[r2SCAN] AlO9V3 in C2/c: electronic permittivity = 3.71, ionic permittivity = 4.99, refractive index = 1.93, birefringence = 0.047, reflectance below the gap = 0.100, electronic polarisability = 21.4 Å³ per formula unit
[r2SCAN and r2SCAN+rVV10] C10H10O6 in P-1: electronic permittivity = 2.74, ionic permittivity = 0.67, refractive index = 1.66, birefringence = 0.343, reflectance below the gap = 0.061, electronic polarisability = 19.6 Å³ per formula unit
[HSE06] MnO6PdTe in P-31c: electronic permittivity = 5.51, refractive index = 2.35, birefringence = 0.420, reflectance below the gap = 0.162, electronic polarisability = 15.0 Å³ per formula unit
[HSE06] BaCaO6SrW in P-1: electronic permittivity = 3.88, refractive index = 1.97, birefringence = 0.010, reflectance below the gap = 0.107, electronic polarisability = 16.8 Å³ per formula unit
[HSE06] La2MoO5 in I4/m: electronic permittivity = 5.02, refractive index = 2.24, birefringence = 0.300, reflectance below the gap = 0.147, electronic polarisability = 16.7 Å³ per formula unit
[HSE06] KMnO8Se2 in P-1: electronic permittivity = 2.93, refractive index = 1.71, birefringence = 0.144, reflectance below the gap = 0.069, electronic polarisability = 16.6 Å³ per formula unit
[r2SCAN+U and HSE06] Ba2CrO6Pd in P-3m1 (remark: has imaginary modes): electronic permittivity = 4.84, refractive index = 2.20, birefringence = 0.624, reflectance below the gap = 0.141, electronic polarisability = 19.0 Å³ per formula unit, highest polar longitudinal frequency = 666 cm-1
[r2SCAN] Mg3O6W in R-3: electronic permittivity = 3.81, ionic permittivity = 15.9, refractive index = 1.95, birefringence = 0.031, reflectance below the gap = 0.104, electronic polarisability = 12.6 Å³ per formula unit
[HSE06] Ag2CaCoF6 in P21/c: electronic permittivity = 2.52, refractive index = 1.59, birefringence = 0.009, reflectance below the gap = 0.052, electronic polarisability = 11.1 Å³ per formula unit
[HSE06] AsO6ScZn2 in C2/c: electronic permittivity = 3.76, refractive index = 1.94, birefringence = 0.114, reflectance below the gap = 0.102, electronic polarisability = 12.6 Å³ per formula unit
[r2SCAN+U and HSE06] BaLa2NiO5 in Immm (remark: has imaginary modes): electronic permittivity = 4.27, refractive index = 2.07, birefringence = 0.050, reflectance below the gap = 0.121, electronic polarisability = 17.3 Å³ per formula unit, highest polar longitudinal frequency = 681 cm-1
[r2SCAN] FK2O10ScSi4 in I4/m: electronic permittivity = 2.46, ionic permittivity = 3.78, refractive index = 1.57, birefringence = 0.028, reflectance below the gap = 0.049, electronic polarisability = 20.1 Å³ per formula unit